{"formula": "a Σ17(410) grain boundary in Cu with its roomy atom taken out, in a 2-fold cell", "xc": "PET-MAD (a learned potential)", "segregation energy per defect [eV]": 0.0361, "boundary energy [J/m²]": 1.33, "excess volume [Å]": 0.504}
{"formula": "Σ9(221) Cu grain boundary with O segregated to interstitial position 1 in a supercell of 3 GB unit cells", "xc": "PET-MAD (a learned potential, grain ang: 18, relaxed ang: 13)", "segregation energy per defect [eV]": -0.918, "excess volume [Å]": 0.339}
{"formula": "Σ17(223) copper grain boundary with sulfur replacing the host atom at the roomy site", "xc": "LDA (VASP, on a learned potential's structure)", "segregation energy per defect [eV]": -0.297, "boundary energy [J/m²]": 0.625}
{"formula": "Σ17(410) copper grain boundary with carbon replacing the host atom at the roomy site", "xc": "PET-MAD (a learned potential)", "segregation energy per defect [eV]": 0.493, "boundary energy [J/m²]": 1.26, "excess volume [Å]": 0.696}